DFT results

transition-state theory on r2SCAN+rVV10 gives the reaction Hf(NMe2)4 → Hf(NMe2)3* + NMe2* (Hf(NMe2)4 = tetrakis(dimethylamido)hafnium) at a full inhibitor layer of benzaldehyde (bound by benzaldehyde → C7H5O* + ½ H2; 2.5 per nm²), less one molecule per cell, on bare Ru(0001) surface (in-plane cell area 1.57 nm², pressure of the gas 10 Pa) (remark: not checked against measurements; the inhibitors move aside, over an unknown barrier; with estimated vibrations) a log10(ν / s⁻¹) of the reaction out of the adsorbed state at 250 °C of 13.1 and a common logarithm of the forward reaction rate coefficient (per second, from the adsorbed state) at 250 °C of -0.4.